First-principles data

Ti3Ta4VC4 (space group P3m1); DFT-r2SCAN; density of states N(E) averaged over approximately EF ± 0.4 eV 0.579 states/eV per atom
TiNbWCo₉ (space group Amm2); DFT-r2SCAN; density of states N(E) averaged over approximately EF ± 0.4 eV 0.816 states/eV per atom
L12 TiPd₃, Pt on the Ti site, on 1 of 8 sublattice sites; DFT (LDA) (remark: doubtful: the average over energy may be far from the value at the Fermi level itself, and can even change the other way); density of states N(E) averaged over approximately EF ± 0.4 eV 0.558 states/eV per atom
Au₅In (space group P4/mmm); mBEEF; density of states N(E) averaged over approximately EF ± 0.4 eV 0.324 states/eV per atom